Calculated properties

## monoclinic Ga₂O₃, oxygen-site chlorine neighboring gallium-site zinc, lowest-energy configuration for each charge state
HSEsol results
remark: not checked against measurements
relaxation volume for q = +1, EF at the VBM: 12.7 Å3
relaxation volume of the defect with charge +1, electron chemical potential at the CBM: 19.8 Å3

## wurtzite BeO (P63mc), B on Be's site, net spin 0 μB at charge -1 and 1 μB at charge -2
HISS results
remark: it has rearranged away from the named sites; one charge is never the lowest (negative U); one vibration describes it poorly; such values missed their lab check
HR factor, q = -1, starting at the q = -2 geometry: 41
effective mode energy in charge state -1, one-dimensional -1/-2 configuration coordinate: 62 meV
effective mode energy in charge state -2, one-dimensional -1/-2 configuration coordinate: 55 meV
photoluminescence linewidth at 0 K for recombination of a valence-band hole with the defect in charge state -2: 0.76 eV

## (NH₂ + H)/AlN(101̄0) (one Al-NH₂ bond per top Al, one N-H bond per top N), N atom (in H7N3Ta; bonded to 3 H and Ta) of the adsorbed product of the step N-H* + N-Ta(NH2)4* → (N)2Ta(NH2)3* + NH3 (earlier: TaCl5 binds at N-H and loses Cl as HCl, then NH3 replaces the grafted group's Cl with NH2, releasing HCl (four times)), surface coverage 1.08 nm⁻²
r2SCAN ΔSCF on r2SCAN+rVV10 geometries results
remark: its lab check passed, but had no case like this; one NH2 had gained or lost an atom beforehand, which the equation doesn't show; the product may have lower forms
binding energy Eb of the nitrogen 1s level with respect to the vacuum level of the surface without adsorbates (calibrated to one measured line): 405.47 eV
N 1s binding energy shift relative to the substrate peak: 4.60 eV
initial-state N 1s chemical shift referenced to the substrate signal: 2.53 eV
N 1s final-state shift vs. the substrate line: 2.07 eV

## organosilicate glass (SiCOH) with CH3/Si = 1 (Si₂₂C₂₂O₃₃H₆₆ model), reaction Si-CH3 + CH3OH → Si-OCH3 + CH4 of one molecule with one Si-CH3 bond, attack on Si bonded to 3 O and 1 C, cleaving one typical 1.84 Å bond to C that carries 3 H and 1 Si, at 110°, 111° and 112° to that bond
transition-state theory on r2SCAN+rVV10 results
remark: not checked against measurements; the glass is a bond-switching model; may be several orders of magnitude too high; no tunnelling or back reaction
lg k at 25 °C (rate constant k in s⁻¹, reactant molecule already beside the bond): -17.1
log10 per-bond rate (s⁻¹, equilibrated with 1 bar of gas, 25 °C): -25.6

## amorphous ternary oxide containing indium and zinc in a mole ratio of 5 to 1, O atom (bonded to 4 In at 2.12 to 2.25 Å), quenched sample no. 5, free of defects
LAK on r2SCAN geometries results
remark: such values missed their lab check; a learned potential made the glass
oxygen-17 quadrupolar coupling C_Q: 2.11 MHz

## polar Pca2₁ HfO₂ with cation-site Y and anion-site H fractions of 6.25% and 3.12% respectively, zero stress, one Hf₃₀Y₂O₆₂H₂ special quasirandom structure (SQS)
r2SCAN+rVV10 results
volume per cation site: 33.38 Å3
mean anion polar displacement (fluorite reference): 0.279 Å

## monoclinic HfO₂, oxygen-site carbon neighboring hafnium-site lanthanum, O site with Hf coordination number 4 and average bond distance 2.20 Å, supercell moment 1 μB for charge 0, 0 μB for charge -1
HSE06 results
remark: such barriers missed their lab check, and real ones can be far lower
classical electron capture barrier at charge 0 from the configuration coordinate diagram: 0.48 eV
Marcus barrier for electron capture in charge state 0: 0.40 eV

## individual Si atom on a defect-free, free-standing trigonal prismatic (1H) WSe₂ monolayer, translocation transition state
r2SCAN+rVV10 results
remark: bonds of the sheet break open; new bonds form within the sheet
distortion energy of the sheet: 5.79 eV
net spin magnetic moment μs: 0.00 μ_B

## amorphous mixed oxide of indium, gallium and zinc in the atomic proportions 3:1:2, O atom (bonded to 3 In and 1 Zn; 3.69 Å from the defect) at an O vacancy (charge +2; the missing O was bonded to 2 In and 1 Zn; nearest metals Zn at 2.2 Å, In at 2.3 Å, In at 2.4 Å, Zn at 2.7 Å and In at 3.0 Å)
r²SCAN results
remark: such values missed their lab check; a learned potential made the glass; includes a lasting rearrangement of the glass
oxygen-17 quadrupolar coupling C_Q: -1.56 MHz
electric field gradient asymmetry parameter: 0.26

## Ni replacing Si at the NiSi₂(111)/TiN(111) coincidence interface (Si-terminated NiSi₂, N-terminated TiN), antisite in place of Si, 2.0 Å away from the interface plane, areal density one antisite per 0.88 nm², 7:12 cell matching, rotation angle 10.9°, TiN in-plane strains of -2.8% and -2.8%
r²SCAN results
remark: not checked against measurements; an idealized interface, with no sites tried inside the TiN
segregation energy from substitutional solution in the NiSi₂ bulk (negative when the solute is bound): 0.68 eV

## silicon monovacancy near the interface of Al₂O₃ with the (001) face of silicon, 4.6 Å into the Si from interface 2, the lower (001) face of Si against Al2O3, at a site bonded to 4 Si
HSE06 results
remark: one site in one model
total spin magnetic moment (q = -1): 1 μ_B
shortest Si-Si distance across the vacancy in charge state -1: 2.60 Å
largest Hirshfeld atomic magnetic moment, on Si, in charge state -1: 0.41 μ_B

## amorphous In-Ga oxide (In:Ga = 3:1), O atom (bonded to 3 In; 2.05 Å from the defect) at an O vacancy holding two H (charge +2; as one H on metal and a hydroxyl; the missing O was bonded to 2 In and 2 Ga; nearest metals Ga at 1.8 Å, In at 2.4 Å, Ga at 2.4 Å, In at 2.4 Å and Ga at 3.4 Å)
r²SCAN results
remark: not checked against measurements; a learned potential made the glass; without the cell's charged background, about 0.2 eV higher per unit of positive charge; with the core hole its sign may differ
ΔEB(O 1s, initial state) with respect to the pristine-film O average: -0.05 eV
initial-state oxygen 1s core-electron binding energy minus that of the same atom without the defect: 0.40 eV